Calculated properties

compound	symmetry	theory	calculated smallest direct gap [eV]
MgGaAlSeSTe2	P1	r2SCAN	2.407